Computed values

Crystal; Space group; Case; Method; Mixing energy [meV/atom]; Interaction parameter [eV per shared site]; Density [g/cm³]; Volume above Vegard's law [%]
Nb1.875Bi0.125O5; C2/c; randomly mixed alloy; r²SCAN; 2.1; 0.124; 5.47; -0.1